PBEsol+DMFT at 600 K with a fixed double counting gives VPd₅ (space group C2/m, no. 12) (double counting: fixed, bands: pbesol, kelvin: 600) a magnetic-ion character at the poorer band edge in DMFT, set to 0 if gapless or if a wide band determines the gap of 0.00 %.
PBEsol+DMFT at 600 K with a fixed double counting predicts that TiTaMn₂ (space group Fm3̄m, no. 225) (double counting: fixed, bands: pbesol, kelvin: 600) has a magnetic-ion character at the poorer band edge in DMFT, set to 0 if gapless or if a wide band determines the gap of 0.00 %.
r2SCAN+DMFT at 600 K with a fixed double counting gives Nb₃V₂Te₄ (space group P2/m, no. 10) (double counting: fixed, bands: r2scan, kelvin: 600) a magnetic-ion character at the poorer band edge in DMFT, set to 0 if gapless or if a wide band determines the gap of 0.00 %.
r2SCAN+DMFT at 600 K with J = 0.95 eV and a fixed double counting predicts that Y₆MnTe₂ (space group P6̄2m, no. 189) (j: 0.95, double counting: fixed, bands: r2scan, kelvin: 600) has a magnetic-ion character at the poorer band edge in DMFT, set to 0 if gapless or if a wide band determines the gap of 0.00 %.